B1 lutetium monosulfide was studied in PBEsol + Boltzmann transport (remark: the same calculation in r2SCAN missed its lab check), where its phonon-limited resistivity at 295 K equals 19.1 μΩ cm and its phonon-limited resistivity at 373 K equals 24.4 μΩ cm.